Simulation summary

Formula & Space group & Case & Functional & Result & measured \\
\hline
CuIn$_{3}$Te$_{5}$ & P2$_{1}$ & - & r²SCAN+rVV10 & density 5.85 g/cm³; energy above competing phases 5 meV/atom; cohesive energy 3.11 eV/atom & CuIn3Te5 (sphalerite, F-43m): density = 5.94 g/cm³ (experimental, not X-ray) \\
W$_{3}$N$_{5}$ & Cm & - & DFT-r2SCAN & density 12.52 g/cm³; energy above competing phases 38 meV/atom & W0.6N (alloy, δ_H^IV, P63): density = 10.63 g/cm³ (film, X-ray density from approximate composition) \\
In2TeO6 & Pbcn & no spin & DFT-r2SCAN & density 6.88 g/cm³; cohesive energy 4.23 eV/atom & - \\
Sr3Tm2Si5 & P21/m & - & DFT-r2SCAN & density 5.04 g/cm³; energy above competing phases 53 meV/atom; states at Fermi level 0.40 per eV per atom & - \\